Computed values

brookite TiO$_{2}$ with 5 Ti replaced by Sn in a cell of 8 formula units, stress-free P1 structure, one SQS configuration; r2SCAN+rVV10 (remark: not checked against measurements; the brookite cell's phonons weren't tested); mean bond length of Sn: 2.052 Å; effective coordination number of Sn: 6; mean bond length of Ti: 1.964 Å; effective coordination number of Ti: 5.9
anatase-phase TiO$_{2}$ in which tin replaces 4 of the titanium atoms in 8 formula units, stress-free P2221 structure, one SQS configuration; r2SCAN+rVV10 (remark: not checked against measurements); mean bond length of Sn: 2.042 Å; shortest bond of Sn: 1.996 Å; effective coordination number of Sn: 5.9; largest displacement of Sn from its ideal site: 0.07 Å; mean bond length of Ti: 1.963 Å; shortest bond of Ti: 1.933 Å